* Rh2Pt7 intermetallic [P-31m], (10-10) slab, 4.1 Å film: HSE06 density of electronic states g(E) within roughly 0.2 eV on either side of the Fermi level 1.148 states/eV per atom
* SiGe [Amm2], V_Si⁰ (next to 3 Ge and 1 Si), under +1.5% of biaxial strain in the (10-10) plane, 32-atom cell: HSE06 computed HOMO-LUMO energy gap ΔE_HL 0.000 eV
* G-phase MnAl12: mBEEF density of electronic states g(E) within roughly 0.4 eV on either side of the Fermi level 0.266 states/eV per atom
* cadmium oxide CdO [I4/m], (101) slab, 10.4 Å film: LDA electron affinity χ 5.20 eV
* strontium silver vanadium telluride SrAgVTe3 [P2_1/m], (010) slab, 6.3 Å film: MACE-MPA-0 (machine-learned potential) surface energy σ 0.44 J m⁻²
* MgGa8 [I4/mmm]: vdW-DF3-opt2 density of electronic states g(E) within roughly 0.4 eV on either side of the Fermi level 0.405 states/eV per atom
* Al2CO [I-42d]: r2SCAN electron effective mass m* 0.38 m0
* MgRhCuSn intermetallic [F-43m], (110) slab, 11.1 Å film: HSE06 vacuum work function 4.19 eV
* ScTi2Fe3 intermetallic [P4/mmm], (110) slab, 12.5 Å film: r2SCAN (remark: doubtful) net magnetization 0.39 μ_B/atom
* Ti4CuGa5 intermetallic [P4/m], (110) slab, 17.5 Å film: PBEsol vacuum work function 3.73 eV
* FeNi7 intermetallic [P4/mmm], Fe_Ni⁰ (site 3 of 3), 32-atom cell, Ni-rich: r²SCAN+rVV10 (remark: doubtful: it includes the strain energy of another functional's geometry) ΔE_f -0.15 eV
* Zr3N2S [P63/mmc], C substituting for S, 1 in 6: r²SCAN+SOC density of electronic states g(E) within roughly 0.4 eV on either side of the Fermi level 0.346 states/eV per atom
* ThCr2Si2-type BaRu2As2 [I4/mmm], V_Ru⁰, 25-atom cell, from the pure elements: optB88-vdW (remark: doubtful: it includes the strain energy of another functional's geometry) ΔE_f 0.64 eV
* IrCo [R-3m], (10-11) surface, 9.1 Å film: PET-OMat-S (machine-learned potential) surface energy σ 2.34 J m⁻²
* PtAg intermetallic [R-3m], (0001) slab, 9.4 Å film: r2SCAN density of electronic states g(E) within roughly 0.2 eV on either side of the Fermi level 0.671 states/eV per atom
* rubidium chromium oxide Rb3CrO8 [I-42m], Mn_Cr, 1 in 4: r²SCANh computed maximum bandgap in the neighbourhood of the Fermi energy 1.821 eV, computed HOMO-LUMO energy gap ΔE_HL 1.821 eV, total magnetization of the cell 5 μ_B, largest atomic spin magnetic moment 2.919 μ_B